DFT results

Within GGA-PBEsol, the band of the umbrella of CH3 bonded to C (3 modes per cell) at the reacting site before the step O-SiH2(NHtBu)* + H2O → O-SiH2(OH)* + tBuNH2 (earlier: SiH2(NHtBu)2 binds at O-H and loses NHtBu as tBuNH2) on amorphous InGaZnO4 with 6.9 OH/nm² (supercell cross-section 1.2 nm²) (remark: not checked against measurements; one small patch, and a learned potential made the glass; rough, from few k-points) is found to have an IR intensity per cell summed over both in-plane directions of 70 km/mol.
Within GGA-PBEsol, the band of the C-C stretch of CH bonded to two C and Hf (the lower in wavenumber of 2 such; one mode per cell) at the reacting site after the step O-H* + Hf(MeCp)2Me(OMe) → O-Hf(MeCp)Me(OMe)* + MeCpH on α-cristobalite SiO2(101) with 4.9 single silanols per nm² (1.6 nm² cell) (remark: not checked against measurements; the product may have lower forms; rough, from few k-points) is found to have an IR intensity per cell summed over both in-plane directions of 1.8 km/mol.
The band of the rock of CH3 bonded to Si (mixed with the antisymmetric Si-C stretch of CH3 bonded to Si; the 2nd highest in wavenumber of 3 such; 2 modes per cell) at the reacting site after the step O-H* + SiMe3(NMe2) → O-SiMe3* + HNMe2 on Si(111), with one OH on each top Si atom (1.2 nm² cell) was studied in GGA-PBEsol (remark: not checked against measurements; an idealized termination; the product may have lower forms; rough, from few k-points), where its IR intensity per cell summed over both in-plane directions equals 82 km/mol.
Within GGA-PBEsol, the band of the C-H stretch of CH2 bonded to C and Ru (the lower in wavenumber of 2 such; one mode per cell) at the reacting site after the step Pt(MeCp)Me3 → C9H15Pt* + H* (Pt(MeCp)Me3 dissociates at a C-H bond of the ring's methyl) on O/Ru(0001) at θ = 1/4 ML, hcp hollow sites, (2×2) (supercell cross-section 1.0 nm²) (remark: not checked against measurements; the product may have lower forms) is found to have an infrared intensity per cell for polarization perpendicular to the surface of 0.5 km/mol.
Within GGA-PBEsol, the band of the wag of NH2 bonded to Si (one mode per cell) at the reacting site after the step N-H* + SiMe3(NMe2) → N-SiMe3* + HNMe2 on NH2/NH-terminated β-Si3N4(10-10) (4.5 NH2 nm⁻², 4.5 NH nm⁻²) (supercell cross-section 1.3 nm²) (remark: not checked against measurements; the product may have lower forms; less sure, as it couples to atoms that were held; rough, from few k-points) is found to have an IR intensity per cell summed over both in-plane directions of 610 km/mol.
The band of the antisymmetric deformation of CH3 bonded to N (the higher in wavenumber of 2 such; 2 modes per cell) at the reacting site before the step NMe2* → MeN=CH2* + H* (earlier: NMe2 is adsorbed alone) on clean Mo(110) (supercell cross-section 1.1 nm²) was studied in rev-vdW-DF2 (remark: not checked against measurements), where its infrared intensity per cell for polarization perpendicular to the surface equals 7.0 km/mol.
Within GGA-PBEsol, the band of the bend of CH bonded to two C and Ru (the 5th highest in wavenumber of 6 such; 2 modes per cell) at the reacting site after the step RuCp2 → Ru(C5H5)* + C5H5* on clean Rh(111) (supercell cross-section 1.0 nm²) (remark: not checked against measurements; the product may have lower forms) is found to have an infrared intensity per cell for polarization perpendicular to the surface of 0.2 km/mol.
Within GGA-PBEsol, the band of the Si-C stretch of CH3 bonded to Si (mixed with the wag of SiH2 bonded to C and Ge; one mode per cell) at the reacting site after the step SiH3CH3(g) → SiH2CH3* + H* (at the two atoms of one dimer (bare Ge and bare Ge)) on clean Ge(001)-(2×1) surface (supercell cross-section 2.6 nm²) (remark: not checked against measurements; the product may have lower forms; rough, from few k-points) is found to have an IR intensity per cell summed over both in-plane directions of 13 km/mol.
The band of the bend of OH bonded to Si (mixed with the Si-O stretch of OH bonded to Si; motion of the slab's own bonds; one mode per cell) at the reacting site after the step O-H* + Hf(NMe2)4 → O-Hf(NMe2)3* + HNMe2 on Si0.5Ge0.5(100), with OH on each dimer's Si and H on its Ge, on alternate sides of the row (supercell cross-section 1.2 nm²) was studied in r²SCAN+rVV10 (remark: not checked against measurements; one random arrangement of the alloy; the product may have lower forms), where its infrared intensity per cell for polarization perpendicular to the surface equals 0.5 km/mol.